Calculated properties

rhombohedral U3NaRb3S8 (R-3m, rhombohedral) / r²SCAN+rVV10 / energy of formation -1.71 eV per atom
triclinic AuTeBr8 (P-1, triclinic) / r²SCAN+rVV10 / energy of formation -0.27 eV per atom
tetragonal Pd2NiMg (P4/mmm, tetragonal) / r²SCAN + spin-orbit coupling / orbital moments (spins along c, Ni) 0.042 μB / orbital moments (spins along a, Ni) 0.087 μB
orthorhombic IrMn5 (Cmmm, orthorhombic) / DFT-r2SCAN / energy of formation -0.23 eV per atom
monoclinic SnFeZnF6 (C2, monoclinic) / r²SCAN+U / shear modulus 19.4 GPa / Young's modulus 52.3 GPa / Poisson ratio 0.35 / density 4.54 g/cm³ / hydrostatic bulk modulus 56.9 GPa / universal anisotropy index 1.1
CaLaPd8B2 (P6/mmm) / DFT-r2SCAN / states at the Fermi level per eV per atom of its element (Ca 3d) 0.21 / states at the Fermi level per eV per atom of its element (La 5d) 0.33 / states at the Fermi level per eV per atom of its element (La 4f) 0.041 / states at the Fermi level per eV per atom of its element (Pd 4d) 0.18 / states at the Fermi level per eV per atom of its element (B 2p) 0.30
triclinic Np2O3Cl4 (P-1, triclinic) / r²SCAN+rVV10 / energy above hull 61 meV/atom / cohesive energy 5.14 eV/atom / density 5.80 g/cm³ / formation energy with spin-orbit coupling -2.549 eV/atom
cubic Np3SrCs4O12 (Im-3m, cubic) / DFT-r2SCAN / volume 17.4 Å³ per atom